According to r²SCAN, EuMoO4F [P21/c] has a rate of change of the band gap with pressure of 17.3 meV/GPa, a theoretical slope of Eg versus the natural logarithm of volume of -1.37 eV, a theoretical aV (lowest direct gap) of -1.37 eV, a logarithmic volume derivative of the magnetic moment of 0.08 and a bulk modulus B of 79.1 GPa. According to r²SCAN+U, Cr5O12 [Pbcn] has a rate of change of the band gap with pressure of -31.2 meV/GPa, a theoretical slope of Eg versus the natural logarithm of volume of 2.10 eV, a theoretical aV (lowest direct gap) of 2.10 eV, a logarithmic volume derivative of the magnetic moment of 0.10 and a bulk modulus B of 67.4 GPa. According to r²SCAN+rVV10, CsHf2Br9 [P2/c] has a rate of change of the band gap with pressure of -73.2 meV/GPa, a theoretical slope of Eg versus the natural logarithm of volume of 0.97 eV, a theoretical aV (lowest direct gap) of 0.98 eV and a bulk modulus B of 13.2 GPa. At the r²SCAN level, PrAl3(BO3)4 [C2/c] (remark: 4f levels left out) shows a rate of change of the band gap with pressure of 6.2 meV/GPa, a theoretical slope of Eg versus the natural logarithm of volume of -1.16 eV, a theoretical aV (lowest direct gap) of -1.16 eV and a bulk modulus B of 187 GPa. According to r²SCAN+rVV10, TiTeSe4 [C2/m] has a rate of change of the band gap with pressure of -98.7 meV/GPa, a theoretical slope of Eg versus the natural logarithm of volume of 2.59 eV, a theoretical aV (lowest direct gap) of 1.91 eV and a bulk modulus B of 26.3 GPa. According to r²SCAN, PdP3O9 [P-1] has a rate of change of the band gap with pressure of 4.9 meV/GPa, a theoretical slope of Eg versus the natural logarithm of volume of -0.13 eV, a logarithmic volume derivative of the magnetic moment of 0.02 and a bulk modulus B of 25.9 GPa. According to r²SCAN+rVV10, C18H10Cl2N2O2 [P-1] has a rate of change of the band gap with pressure of -48.5 meV/GPa, a theoretical slope of Eg versus the natural logarithm of volume of 0.77 eV, a theoretical aV (lowest direct gap) of 0.93 eV and a bulk modulus B of 15.8 GPa. At the r²SCAN level, SrSc2O4 [Pnma] shows a rate of change of the band gap with pressure of 2.6 meV/GPa, a theoretical slope of Eg versus the natural logarithm of volume of -0.40 eV, a theoretical aV (lowest direct gap) of -0.40 eV and a bulk modulus B of 155 GPa. At the r²SCAN level, Cu2HgO4 [I41/amd] shows a rate of change of the band gap with pressure of -24.9 meV/GPa, a theoretical slope of Eg versus the natural logarithm of volume of 1.49 eV, a theoretical aV (lowest direct gap) of 0.98 eV and a bulk modulus B of 59.7 GPa. According to r²SCAN, RbNbO3 [P-1] has a rate of change of the band gap with pressure of 37.9 meV/GPa, a theoretical slope of Eg versus the natural logarithm of volume of -1.50 eV, a theoretical aV (lowest direct gap) of -1.52 eV and a bulk modulus B of 39.5 GPa. At the r²SCAN+U level, NiSe3O9 [Cc] shows a rate of change of the band gap with pressure of -13.3 meV/GPa, a theoretical slope of Eg versus the natural logarithm of volume of 0.48 eV, a logarithmic volume derivative of the magnetic moment of -0.03 and a bulk modulus B of 36.3 GPa. According to r²SCAN+rVV10, C10H12Nd2O14 [P-1] (remark: 4f levels left out) has a rate of change of the band gap with pressure of -4.0 meV/GPa, a theoretical slope of Eg versus the natural logarithm of volume of 0.12 eV, a theoretical aV (lowest direct gap) of 0.13 eV and a bulk modulus B of 30.7 GPa.